We ran r2SCAN on Ca5TaN5 in Pbcm (at 300 K) and found that its phonon frequency at which cumulative κ<sub>lat</sub> reaches 50% of the total is 65 cm⁻¹ and its phonon frequency at which cumulative κ<sub>lat</sub> reaches 90% of the total is 191 cm⁻¹.
When KMnBr3 in Pnma (at 300 K) is calculated with r2SCAN+U+rVV10, the phonon frequency at which cumulative κ<sub>lat</sub> reaches 50% of the total is 34 cm⁻¹ and the phonon frequency at which cumulative κ<sub>lat</sub> reaches 90% of the total is 98 cm⁻¹.
We ran r2SCAN on orthorhombic Mg<sub>2</sub>PN<sub>3</sub> in Cmc2<sub>1</sub>, #36 (absolute temperature 300 K) and found that its phonon frequency at which cumulative κ<sub>lat</sub> reaches 50% of the total is 102 cm⁻¹ and its phonon frequency at which cumulative κ<sub>lat</sub> reaches 90% of the total is 271 cm⁻¹.
We ran r2SCAN+rVV10 on rhombohedral ordered Hg<sub>0.5</sub>Cd<sub>0.5</sub>Te in R3m, #160 (absolute temperature 300 K) and found that its phonon frequency at which cumulative κ<sub>lat</sub> reaches 50% of the total is 24 cm⁻¹ and its phonon frequency at which cumulative κ<sub>lat</sub> reaches 90% of the total is 70 cm⁻¹.
When LiNdP4O12 in C2/c (at 600 K) is calculated with r2SCAN, the phonon frequency at which cumulative κ<sub>lat</sub> reaches 50% of the total is 53 cm⁻¹ and the phonon frequency at which cumulative κ<sub>lat</sub> reaches 90% of the total is 493 cm⁻¹.
When rhombohedral TiNb<sub>3</sub>O<sub>6</sub> in R-3, #148 (absolute temperature 600 K) is calculated with r2SCAN+U, the phonon frequency at which cumulative κ<sub>lat</sub> reaches 50% of the total is 64 cm⁻¹ and the phonon frequency at which cumulative κ<sub>lat</sub> reaches 90% of the total is 128 cm⁻¹.
When monoclinic Co<sub>2</sub>Si(P<sub>2</sub>O<sub>7</sub>)<sub>2</sub> in C2/c, #15 (absolute temperature 600 K) is calculated with r2SCAN+U, the phonon frequency at which cumulative κ<sub>lat</sub> reaches 50% of the total is 61 cm⁻¹ and the phonon frequency at which cumulative κ<sub>lat</sub> reaches 90% of the total is 515 cm⁻¹.
When orthorhombic NaCdPO<sub>4</sub> (sodium cadmium orthophosphate) in Pnma, #62 (absolute temperature 300 K) is calculated with r2SCAN, the phonon frequency at which cumulative κ<sub>lat</sub> reaches 50% of the total is 51 cm⁻¹ and the phonon frequency at which cumulative κ<sub>lat</sub> reaches 90% of the total is 147 cm⁻¹.